DFT results

Within DFT-PBEsol, MgZn2SSe2 (space group Cm) is found to have a total (electronic + ionic) dielectric constant of 8.9. Within DFT-PBEsol, RbBa2TaO5 (rubidium barium tantalum oxide) (space group Immm) (+0.8% biaxial strain in the (010) plane) (remark: doubtful: two programs disagree under PBEsol) is found to have a total (electronic + ionic) dielectric constant of 48.7. Be5CdTe6 (beryllium cadmium telluride) (space group P31m) was studied in DFT-PBEsol, where its total (electronic + ionic) dielectric constant equals 9.2. Within DFT-PBEsol, Na2HPS4 (space group Cm) is found to have a total (electronic + ionic) dielectric constant of 7.2.